Simulation summary

DFT (r2SCAN) predicts that Al₂PAs (#26) (uniaxial strain ∥ [100]: +1%) has an energy relative to the unstrained structure of 0.858 meV atom⁻¹ and a σ_uniaxial (tensile > 0) of 1.265 GPa.